Compound  System  Method  Remark  E<sub>a</sub> from the adsorbed state [eV]  ΔE<sub>TS</sub> (relative to the separated reactants) [eV]  Effective activation energy E<sub>a</sub>,eff (largest uphill climb from any state to a later one) [eV]
hydroxylated α-cristobalite SiO<sub>2</sub>(101) surface with a single-silanol density of 4.9 OH/nm²  etch step (*NH)(*O)2SiF + H(g) → (*O)2SiHF + *NH• (H• breaking the Si-N back bond, from the Si side; NH in place of one of the site's O neighbours), 1.63 nm² cell  rev-vdW-DF2//r²SCAN+rVV10  r2SCAN+rVV10 missed its lab check on barriers; semilocal DFT tends to lower or remove radicals' barriers; the saddle may be that of another motion  1.57  1.50  1.57